First-principles data

Mo migration by the vacancy mechanism in Au (Fm-3m) (on Au's site, paired with a vacancy of Au) was studied in optB86b-vdW on r2SCAN geometries, where its Mo magnetic moment in the lowest-energy configuration equals 1.35 μB.